First-principles data

In experiments on InP (cubic, F-43m), the electron affinity is 4.38 eV. According to PBE+D3, wurtzite indium phosphide (10$\bar{1}$0) (14.3 Å film) has an electron affinity (EA) of 4.0 eV. According to LDA, ScInN$_2$ (110) [P4/mmm] (11.3 Å film) has an electron affinity (EA) of 3.9 eV. At the rSCAN level, an atomically thin sheet of beryllium chloride [P$\bar{3}$m1] (3 layers) shows an electron affinity (EA) of 1.6 eV. At the PBEsol level, an atomically thin sheet of SnGeSeS shows an electron affinity (EA) of 4.2 eV. According to LDA, InAl$_2$P$_2$As (11$\bar{2}$0) [P3m1] (6.0 Å film) has an electron affinity (EA) of 5.3 eV. At the HSE06 level, the (010) surface of ScGaAlN3 [Imm2] (8.8 Å film) shows an electron affinity (EA) of 1.9 eV. At the SCAN level, the (11-20) surface of Al2GaAs3 [P3m1] (4.0 Å film) shows an electron affinity (EA) of 3.7 eV. According to LDA, a neutral Te vacancy defect (site 1 of 4) in a sheet of MoTe$_4$Br (36-atom cell) has an electron affinity (EA) of 4.4 eV. At the PW91 level, an atomically thin sheet of WSTe [P$\bar{3}$m1] (1 layer) (remark: doubtful) shows an electron affinity (EA) of 3.1 eV. At the LDA level, ZrSiC$_2$ (11$\bar{2}$0) [R3m] (9.9 Å film) shows an electron affinity (EA) of 3.2 eV. At the rev-vdW-DF2 level, an atomically thin sheet of 3R-molybdenum diselenide [R3m] (4 layers) (remark: doubtful) shows an electron affinity (EA) of 4.1 eV. At the HSE06@PBE level, an atomically thin sheet of In$_2$SeS [P$\bar{3}$m1] (3 layers) (remark: doubtful) shows an electron affinity (EA) of 4.6 eV. At the r2SCAN level, Na$_2$AgIn$_3$S$_6$ (010) [C2/m] (11.3 Å film) shows an electron affinity (EA) of 3.2 eV. According to HSE06@PBE, the (11-20) surface of GaAl2As2P [P3m1] (5.9 Å film) has an electron affinity (EA) of 4.7 eV. According to PBE, a film with its surfaces parallel to the (010) planes of InAlN$_2$ (about 12 Å thick (on the ordered crystal's own axes), with Ga for the outermost In) has an electron affinity (EA) of 4.1 eV. As measured, CdTe (zinc blende, F-43m) has an electron affinity of 4.3 eV. According to PBE, hexagonal cadmium telluride (10$\bar{1}$0) (8.1 Å film) has an electron affinity (EA) of 3.9 eV.